Computed values

[AM05] AuCu6Sn5 (P-6m2): density of states within about 0.4 eV of the Fermi energy = 0.365 states/eV per atom
[MS0] TaW4N5 (Cm): density of states within about 0.4 eV of the Fermi energy = 0.440 states/eV per atom
[PBEsol] Pt2Cu3Al4 (P2/m), Pd substituting for Cu (next to 5 Al, 2 Cu and 3 Pt), 1 in 12: density of states within about 0.4 eV of the Fermi energy = 0.341 states/eV per atom
[HSE12s+SOC] Mn5Si3-type Zr5Si3 (P63/mcm): density of states within about 0.4 eV of the Fermi energy = 0.395 states/eV per atom
[PBEsol] BaMg2Ag4 (I4/mmm), Cd on the Mg site, site fraction 1/8: density of states within about 0.4 eV of the Fermi energy = 0.380 states/eV per atom
[r2SCAN+SOC] TaNb2Mo5 (I4/mmm): density of states within about 0.4 eV of the Fermi energy = 0.548 states/eV per atom
[r2SCAN] Au3Cu (C2/m), Hg substituting for Au (site 2 of 3), 1 in 24: density of states within about 0.4 eV of the Fermi energy = 0.292 states/eV per atom
[r2SCAN+SOC] NiAs-type TiS: density of states within about 0.4 eV of the Fermi energy = 0.614 states/eV per atom
[OFR2] Sc5Sn3 (P63/mcm), neutral Sn vacancy, 32-atom cell: density of states within about 0.4 eV of the Fermi energy = 0.838 states/eV per atom
[r2SCAN] antiperovskite La3InO (Pm-3m), Bi substituting for In, 1 in 8 (remark: doubtful): density of states within about 0.4 eV of the Fermi energy = 0.767 states/eV per atom
[r2SCAN] Co5Ni2Ge4 (P3m1): density of states within about 0.4 eV of the Fermi energy = 0.615 states/eV per atom, spin polarization near EF = -32.26 %, maximum atom-resolved spin moment = 1.982 μB
[r2SCAN] LaIrSb (P31m), neutral vacancy on the Sb sublattice, 27 atoms/cell: density of states within about 0.4 eV of the Fermi energy = 0.378 states/eV per atom
[PBEsol] CaAg4Al8Si (P4mm), neutral Si-on-Ag antisite (site 4 of 4), 28-atom cell: density of states within about 0.4 eV of the Fermi energy = 0.293 states/eV per atom
[LDA] ZrPtAl (P-62c), Au substituting for Pt (next to 6 Al and 3 Zr), 1 in 12: density of states within about 0.4 eV of the Fermi energy = 0.476 states/eV per atom
[HISS] AgSn5 (Fmmm), neutral Ag-on-Sn antisite defect (site 2 of 3), 24 atoms/cell: density of states within about 0.4 eV of the Fermi energy = 0.384 states/eV per atom
[r2SCAN] PdCoNiAuIn6 (Pm): density of states within about 0.4 eV of the Fermi energy = 0.359 states/eV per atom, alloy formation enthalpy from the Pm parent compounds PdNi2AuIn6 and PdCo2AuIn6 = -3.448 meV atom⁻¹
[OFR2] HfTa7C8 (P2/m), neutral Hf-on-Ta antisite defect (site 1 of 5), 32 atoms/cell: density of states within about 0.4 eV of the Fermi energy = 0.297 states/eV per atom
[r2SCAN] Ba3NbTi2O9 (P-3m1), neutral Nb-on-Ba antisite defect (site 1 of 2), 30 atoms/cell: density of states within about 0.4 eV of the Fermi energy = 0.300 states/eV per atom
[PBEsol] Ti3VC2N2 (P4/mmm): density of states within about 0.4 eV of the Fermi energy = 0.423 states/eV per atom
[HSE06] Ta2Co (I4/mcm), In on the Ta site, site fraction 1/16: density of states within about 0.4 eV of the Fermi energy = 0.628 states/eV per atom
[r2SCAN+rVV10] ScNi4Au (F-43m), neutral vacancy on the Sc sublattice, 24 atoms/cell: density of states within about 0.4 eV of the Fermi energy = 1.143 states/eV per atom
[PBEsol] RhNiAl2 (P4/mmm), neutral Rh-on-Al antisite defect (site 1 of 2), 24 atoms/cell (remark: doubtful: the average over energy may be far from the value at the Fermi level itself, and can even change the other way): density of states within about 0.4 eV of the Fermi energy = 0.515 states/eV per atom
[GAM] Cr4AuGaC2 (P-6m2): density of states within about 0.4 eV of the Fermi energy = 1.011 states/eV per atom
[vdW-DF-cx] V4AlC2P (P-6m2), Si substituting for C, 1 in 8: density of states within about 0.4 eV of the Fermi energy = 0.542 states/eV per atom
[PBEsol] UFe5Si3 (P4/mmm), neutral vacancy on the Fe sublattice (14-fold site), 36 atoms/cell (remark: doubtful): density of states within about 0.4 eV of the Fermi energy = 1.096 states/eV per atom, spin polarization near EF = -30.62 %, net spin magnetisation per cell = 7.24 μB, maximum atom-resolved spin moment = 2.207 μB
[HSEsol] BaMg2AgGa (I4mm), neutral vacancy on the Ba sublattice, 25 atoms/cell: density of states within about 0.4 eV of the Fermi energy = 0.515 states/eV per atom
[HSE06] NbMoS2Se2 (Imm2), I on the S site (next to 3 Nb), I doping level: 12.5%: density of states within about 0.4 eV of the Fermi energy = 0.192 states/eV per atom
[HSE06] Ti4Cr2C3N3 (P3m1): density of states within about 0.4 eV of the Fermi energy = 0.130 states/eV per atom, spin polarization near EF = -53.24 %, maximum atom-resolved spin moment = 2.548 μB
[r2SCAN] Fe6Pt2PdNi (P4mm), Ga on the Pt site (site 2 of 2), Ga doping level: 12.5%: density of states within about 0.4 eV of the Fermi energy = 0.667 states/eV per atom, spin polarization near EF = -58.57 %, net spin magnetisation per cell = 78.75 μB, maximum atom-resolved spin moment = 3.214 μB
[r2SCAN] Mo2SeTe3, neutral Te vacancy (site 1 of 3) in a sheet, 36-atom cell: density of states within about 0.4 eV of the Fermi energy = 0.298 states/eV per atom
[r2SCAN] L10 AuCu (P4/mmm), Ge substituting for Au, 6.25% Ge: density of states within about 0.4 eV of the Fermi energy = 0.283 states/eV per atom
[LDA] Nb3AsTe3 (P63/m), Pb on the As site, site fraction 1/6: density of states within about 0.4 eV of the Fermi energy = 0.481 states/eV per atom